{"compound": "SnZr3Si4S2O14", "space_group": "Pm", "method": "r2SCAN", "formation energy referenced to the Cm phases of Zr2Si2SO7 and Sn2Si2SO7 [meV per atom]": -10.37}